DFT results

compound; symmetry; theory; remark; theoretical band gap [eV]
Cs3V2O5F4; P1; HSE; -; 3.96
F1 O2 Sb1; Pnma; HSE; -; 3.52
Ba1 Ge1 Mg4 Sb2; R-3m; HSEsol; -; 0.80
vanadium diantimonide (VSb2); Pnnm; r²SCAN; -; 0.00
Cl7 H1 N1 Si1; P1; r²SCAN+rVV10; -; 2.50
Ba2 Hf1 O6 Th1; I4/m; HSE; -; 5.67
Pr2SiO4(CN2); P-1; HSE; 4f levels left out; 5.11
Cu1 Ga1 Mg1 Ru1; F-43m; r²SCAN; -; 0.00
Cu1 F6 K2 Na1; Fm-3m; r²SCAN; -; 2.12
Ca2 I1 N1; R-3m; HSE; -; 3.34
NaCuTiSe3; Cmcm; r²SCAN; -; 0.00
Er1 K1 O2; R-3m; HSE; 4f levels left out; 5.65
Ba1 O1 Se1 Si1 Te1; P212121; HSE06+D3; -; 3.39
aluminum orthotantalate (AlTaO4); Cmmm; HSE; -; 3.49
sodium nickel dioxide (NaNiO2); C2/c; HSE; -; 1.70
Co1 Mn1; Pm-3m; r²SCAN; -; 0.00
Br1 Cu1 Hg1 S1; Pmma; HSE; -; 1.90
Ba2 Be1 F6; P-3m1; HSE; -; 9.55
TlNbF6; R-3m; r²SCAN; -; 4.51
Ho2 Ni1 Pt7; Pm; r²SCAN; 4f levels left out; 0.00
RbNaCdO2; C2/c; HSE; -; 2.57
BaSrBr2F2; P4mm; HSE; -; 6.09
Pt2 S6 Zr1; P-31m; HSE06+D3; -; 1.78
Cs1 N1 O1 Si1; Pca21; HSE; -; 3.86